{"compound": "manganese monoboride (MnB)", "space_group": "Cmcm", "method": "PBEsol+SOC", "mean density of states in a window of roughly ±0.2 eV centred on EF [states/eV per atom]": 0.541, "largest on-site spin moment [Bohr magnetons]": 1.839, "maximum magnitude of the site-projected orbital moment [Bohr magnetons]": 0.014}
{"compound": "In2Mg2Ba", "space_group": "I4/mmm", "system": "lattice parameters set to BaMg2Au2 values", "method": "rSCAN", "mean density of states in a window of roughly ±0.2 eV centred on EF [states/eV per atom]": 0.574}
{"compound": "V3Cu", "space_group": "Cmmm", "method": "DFT-PBEsol", "mean density of states in a window of roughly ±0.2 eV centred on EF [states/eV per atom]": 0.919, "mean Fermi velocity ⟨vF⟩ [10⁵ m/s]": 3.252, "directionally averaged bare plasma frequency [eV]": 5.241, "orientationally averaged ρλ figure of merit [10⁻¹⁶ Ω m²]": 7.398}
{"compound": "Ti2CoAl3", "space_group": "P4/mmm", "system": "on the lattice of Mn2CoAl3", "method": "DFT (LDA)", "mean density of states in a window of roughly ±0.2 eV centred on EF [states/eV per atom]": 0.740}
{"compound": "ZnCoTi", "space_group": "Cmcm", "system": "lattice parameters set to ZrCoZn values", "method": "DFT-r2SCAN", "mean density of states in a window of roughly ±0.2 eV centred on EF [states/eV per atom]": 0.531}
{"compound": "MoRh6Sn", "space_group": "P4/mmm", "system": "on the lattice of MoRh6Ga", "method": "DFT-PBEsol", "mean density of states in a window of roughly ±0.2 eV centred on EF [states/eV per atom]": 0.617}
{"compound": "FeCrTa2", "space_group": "Fm-3m", "system": "(001) plane strained biaxially by +3%, remaining dimensions unchanged", "method": "DFT-HSE06", "mean density of states in a window of roughly ±0.2 eV centred on EF [states/eV per atom]": 0.187, "mean Fermi velocity ⟨vF⟩ [10⁵ m/s]": 4.747, "ΔE vs. the undeformed cell [meV atom⁻¹]": 45.95, "average in-plane normal stress (+ tensile, − compressive) [GPa]": 16.21}
{"compound": "InFe3", "space_group": "Pm-3m", "method": "rSCAN", "mean density of states in a window of roughly ±0.2 eV centred on EF [states/eV per atom]": 0.569, "mean Fermi velocity ⟨vF⟩ [10⁵ m/s]": 3.987, "spin polarization near the Fermi level [%]": -36.33, "largest on-site spin moment [Bohr magnetons]": 2.685}
{"compound": "Au4AgSn3", "space_group": "Pmm2", "system": "+1% uniaxial strain along [001]", "method": "DFT-r2SCAN", "mean density of states in a window of roughly ±0.2 eV centred on EF [states/eV per atom]": 0.370, "ΔE vs. the undeformed cell [meV atom⁻¹]": 0.184, "uniaxial stress (+ tensile, − compressive) [GPa]": 0.202}
{"compound": "ordered Sn0.875Si0.125", "space_group": "R3m", "method": "DFT-PBEsol", "mean density of states in a window of roughly ±0.2 eV centred on EF [states/eV per atom]": 0.080}
{"compound": "B4N2PAs", "space_group": "P3m1", "system": "at 6 GPa", "method": "DFT-r2SCAN", "mean density of states in a window of roughly ±0.2 eV centred on EF [states/eV per atom]": 0.054}
{"compound": "ZnCo4Nb3", "space_group": "R-3m", "system": "lattice parameters set to Cr3Co4Zn values", "method": "DFT-r2SCAN", "mean density of states in a window of roughly ±0.2 eV centred on EF [states/eV per atom]": 0.937}
{"compound": "In4N3Sb", "space_group": "Pmm2", "method": "DFT-HSE06", "mean density of states in a window of roughly ±0.2 eV centred on EF [states/eV per atom]": 0.140}
{"compound": "Mo2TiSi3", "space_group": "Amm2", "method": "r2SCAN+SOC", "mean density of states in a window of roughly ±0.2 eV centred on EF [states/eV per atom]": 0.138}
{"compound": "CsCl-type LaZn", "space_group": "Pm-3m", "method": "DFT-r2SCAN", "mean density of states in a window of roughly ±0.2 eV centred on EF [states/eV per atom]": 1.016, "mean Fermi velocity ⟨vF⟩ [10⁵ m/s]": 4.029}
{"compound": "CuNb2C", "space_group": "R-3m", "system": "lattice parameters set to Nb2AuC values", "method": "DFT-PBEsol", "mean density of states in a window of roughly ±0.2 eV centred on EF [states/eV per atom]": 0.592, "mean Fermi velocity ⟨vF⟩ [10⁵ m/s]": 3.919}